First-principles data

formula & symmetry & case & theory & remark & result \\
\hline
Cu & Fm-3m & solute Mn on the (111) surface, unreconstructed, with the A step (close-packed, with a square microfacet), on the vicinal (557) surface with terraces 12.4 Å wide, one Mn per 7.6 Å of step, relative to Mn in place of a top-layer Cu atom in the terrace's middle & RPBE on rescaled PBEsol geometries & not checked against measurements & site energy of the solute embedded in the step edge in place of one copper atom 0.08 eV; substitutional site energy at a surface-layer Cu position at the step bottom -0.04 eV; E$_{site}$ (solute adatom attached to the step, μ_Cu = E$_{bulk}$ per atom) 0.30 eV; terrace adatom site energy E$_{site}$ (bulk reference for the extra host Cu atom) 0.88 eV \\
aluminum & Fm$\bar{3}$m & ruthenium replacing aluminum at the intrinsic stacking fault on the (111) plane, referenced to the corresponding site in the bulk crystal & PBEsol on rescaled r²SCAN geometries (VASP) & not checked against measurements; the reference site may not be converged & site energy ΔE in a hexagonal (ABA) stacking environment, 1.2 Å from the central plane of the planar defect 0.108 eV; E$_{site}$ at d = 3.5 Å from the fault center (cubic layer) 0.142 eV; E$_{site}$ at d = 5.8 Å from the fault center (cubic layer) -0.085 eV \\